Computed values

1. orthorhombic CoLa2O4: PBE0 computed band gap 4.25 eV
2. intermetallic Sr3ZnSn2 (Pnma): r2SCAN density 4.62 g/cm³, energy above competing phases 34 meV/atom, cohesive energy 2.88 eV/atom, states at Fermi level 0.37 per eV per atom
3. silver tin telluride (AgSn2Te3) (P-3m1), (0001) surface plane: r2SCAN+rVV10 work function 4.86 eV
4. lithium copper telluride (LiCuTe) (F-43m): r2SCAN+rVV10 bulk modulus 61 GPa
5. niobium aluminum carbide (Nb3AlC2) (P63/mmc), neutral Al vacancy (VAl): r2SCAN change of the net moment by a vacancy 0.00 μB
6. silver tin selenide (Ag4Sn3Se8) (R-3m), neutral Ag vacancy (VAg): r2SCAN+rVV10 change of the net moment by a vacancy 0.00 μB
7. LaZrPt (P4/nmm): r2SCAN density 9.08 g/cm³, energy above competing phases -38 meV/atom, cohesive energy 6.00 eV/atom, states at Fermi level 0.78 per eV per atom
8. In32AsP31 (P-43m): r2SCAN+rVV10 density 4.78 g/cm³, energy above competing phases 0 meV/atom, cohesive energy 3.44 eV/atom
9. rock-salt HfC (Fm-3m), (100) surface, slab: large: RPBE adsorption energy of H by RPBE -0.39 eV
10. Ca16FeSi7O32 (P1): r2SCAN energy of formation -3.21 eV/atom
11. SiO2 (Ibam): r2SCAN (remark: with most of the surface rearranged) elongation of the equilibrium shape 1.03, flatness of the equilibrium shape 1.26, share of the equilibrium shape on its main form of face 28 %, mean surface energy of the equilibrium shape 1.743 J/m², formation energy of a 5 nm particle -2.832 eV per atom, sphericity of the equilibrium shape 0.91; vs experiment: SiO2 (phase not stated): mean surface energy = 0.287 J/m² (surface free energy in vacuo)
12. Zn2PN3 (Cmc21): HSE06 computed least direct gap 4.97 eV
13. scandium germanide (Sc3Ge7) (Cmmm), (130) surface plane: r2SCAN+rVV10 work function 4.48 eV
14. TaMgLaCaO6(010) slab (Pc): HSE06, as a correction to r2SCAN+rVV10 ionisation energy by HSE06 7.63 eV, electron affinity by HSE06 1.75 eV
15. Sc4TeS2 (Cmcm): r2SCAN+rVV10 shear modulus 36 GPa, Young's modulus 96 GPa
16. LiGaGe-type ZnLiSb: r2SCAN (remark: another defect is cheaper) energy of the cheapest swap of two unlike atoms 1.31 eV
17. scandium rhodium fluoride (ScRh2F9) (P321): r2SCAN bulk modulus 46 GPa
18. CdHg2Te2S (Imm2): r2SCAN+rVV10 bulk modulus 48 GPa
19. Al20Gd11SbO48(100) slab (F222): r2SCAN surface energy 1.57 J/m2
20. nickel ruthenium sulfide (NiRuS4) (P21/c), (001) surface plane: RPBE adsorption energy of C by RPBE 2.91 eV
21. silver chloride (AgCl2) (C2/m): r2SCAN+rVV10 volume 23.9 Å³/atom
22. GeS (Cmcm): r2SCAN+D4 exfoliation energy 13.5 meV/Å²
23. In3Sn (C2/m), (001) surface: r2SCAN (remark: on the second side of (001), nearest to In) barrier to splitting adsorbed H2O in r2SCAN 1.47 eV, barrier to splitting gaseous H2O in r2SCAN 1.34 eV, energy of H2O's fragments side by side in r2SCAN 0.67 eV, transition-state energy for splitting H2O in r2SCAN 1.343 eV
24. lithium scandium bromide (LiScBr4) (P2/m): r2SCAN+rVV10 shear modulus 11 GPa, Young's modulus 27 GPa